Calculations on nitrogen vacancy near the Al2O3/GaN(0001) interface (1.5 Å into the GaN from interface 1, the Ga face, (0001), of GaN against Al2O3, at a site bonded to 4 Ga) with TASK (remark: one site in one model; the defect moves or rebonds away from this site; includes a wider rearrangement of the stack; not converged with the cell's size; the same calculation in HSE06 missed its lab check) yield a trap energy ET − EV for the +3/+1 transition, with respect to the GaN valence band of 0.99 eV.
With HISS, we obtain for an N vacancy near the interface of SiO2 on polar GaN surfaces (1.3 Å into the GaN from interface 1, the Ga face, (0001), of GaN against SiO2, at a site bonded to 4 Ga) (remark: one site in one model; the defect moves or rebonds away from this site; includes a wider rearrangement of the stack; not converged with the cell's size; the same calculation in HSE06 missed its lab check) a trap energy ET − EV for the +3/+1 transition, with respect to the GaN valence band of 2.28 eV.